Computed values

r2SCAN+rVV10 predicts that the band of the symmetric C-H stretch of CH3 bonded to two Al (one mode per cell) at the reacting site after the step O-SiMe3* + Al2Me6 → O-Al2Me5* + SiMe4 (earlier: SiMe3(NMe2) binds at O-H and loses NMe2 as HNMe2) on OH-terminated α-cristobalite SiO₂(101) with 4.9 single Si-OH groups per nm² (1.6 nm² cell) (remark: not checked against measurements; the product may have lower forms) has an infrared intensity I⊥ (per cell, field perpendicular to the surface plane) of 1.7 km/mol.
rev-vdW-DF2 predicts that the band of the rock of CH3 bonded to Si (the highest in wavenumber of 3 such; 2 modes per cell) at the reacting site after the step SiMe3(NMe2) → SiMe3* + NMe2* on bare MgO(100) (1.4 nm² cell) (remark: not checked against measurements; the product may have lower forms) has an infrared intensity I⊥ (per cell, field perpendicular to the surface plane) of 78 km/mol.